Formula	Space group	Functional	Result
monoclinic MnAl7Nb7WO32	Pm, monoclinic	r²SCAN0	density 4.69 g/cm³; energy above competing phases 23 meV/atom
tetragonal Co4NbNTe4	I4/m, tetragonal	r2SCAN meta-GGA	density 7.25 g/cm³; energy above competing phases 238 meV/atom; cohesive energy 4.05 eV/atom; states at Fermi level 0.17 per eV per atom